DFT results

[r2SCAN+rVV10] (2×1)-O/Mo(110) with 1/2 ML of O at 3-fold sites, reaction H2S → SH* + H* (dissociative adsorption), in-plane supercell area 1.12 nm²: H-S distance at the transition state (a bond that the reaction breaks) = 1.50 Å, lower bound on the transition state's imaginary frequency = 721 cm-1
[r2SCAN+rVV10] amorphous Si3N4 with 4.3 NH2 and 4.3 NH per nm², reaction C6H5S* + H2 → PhSH + H* at a full inhibitor layer of benzenethiol (bound by PhSH + NH2* → C6H5S* + NH3; 3.4 per nm²), 1.16 nm² cell (remark: one patch of a glass that a learned potential made; the slab has a lower form): H-S distance at the transition state (a bond that the reaction forms) = 1.69 Å, H-Si distance at the transition state (a bond that the reaction forms) = 1.73 Å, H-H distance at the transition state (a bond that the reaction breaks) = 0.97 Å, S-Si distance at the transition state (a bond that the reaction breaks) = 2.69 Å, lower bound on the transition state's imaginary frequency = 963 cm-1, zero-point correction to the transition-state energy (relative to the separated reactants) = 0.08 eV
[r2SCAN+rVV10] hydroxylated m-ZrO2(-111), bridging OH coverage 4.5 nm⁻², reaction C4H9S* + H2 → BuSH + H* at a full inhibitor layer of butanethiol (bound by BuSH + OH* → C4H9S* + H2O; 3.0 per nm²), in-plane cell area 1.33 nm² (remark: the reference surface relaxed to a lower form; the surface rearranged as it relaxed): H-S distance at the transition state (a bond that the reaction forms) = 1.37 Å, H-Zr distance at the transition state (a bond that the reaction forms) = 1.94 Å, H-H distance at the transition state (a bond that the reaction breaks) = 1.75 Å, S-Zr distance at the transition state (a bond that the reaction breaks, shorter of two) = 2.88 Å, S-Zr distance at the transition state (a bond that the reaction breaks, longer of two) = 4.37 Å, lower bound on the transition state's imaginary frequency = 109 cm-1
[r2SCAN+rVV10] clean Co(0001) surface, reaction C4H9S* + H2O → BuSH + OH* at a full inhibitor layer of butanethiol (bound by BuSH → C4H9S* + ½ H2; 6.1 per nm²), in-plane cell area 1.47 nm²: H-S distance at the transition state (a bond that the reaction forms) = 1.48 Å, O-H distance at the transition state (a bond that the reaction breaks) = 1.37 Å, S-Co distance at the transition state (a bond that the reaction breaks, shortest of 3) = 2.28 Å, S-Co distance at the transition state (a bond that the reaction breaks, longest of 3) = 2.86 Å, lower bound on the transition state's imaginary frequency = 601 cm-1, zero-point correction to the transition-state energy (relative to the separated reactants) = -0.03 eV
[r2SCAN+rVV10] a-HfO2 with an OH site density of 6.7 sites/nm², reaction C4H9S* + H* → BuSH at a full inhibitor layer of butanethiol (bound by BuSH + OH* → C4H9S* + H2O; 3.3 per nm²), in-plane cell area 1.19 nm² (remark: one patch of a glass that a learned potential made): H-S distance at the transition state (a bond that the reaction forms) = 1.44 Å, O-H distance at the transition state (a bond that the reaction breaks) = 1.62 Å, S-Hf distance at the transition state (a bond that the reaction breaks, shorter of two) = 2.75 Å, S-Hf distance at the transition state (a bond that the reaction breaks, longer of two) = 3.10 Å, lower bound on the transition state's imaginary frequency = 110 cm-1, zero-point correction to the activation barrier = -0.10 eV
[r2SCAN+rVV10] (0001) face of ruthenium with 0.25 monolayer of atomic oxygen in a (2×2) superstructure on threefold hcp sites, reaction H2S → SH* + H* (dissociative adsorption), in-plane supercell area 1.01 nm²: H-S distance at the transition state (a bond that the reaction breaks) = 1.63 Å, lower bound on the transition state's imaginary frequency = 1134 cm-1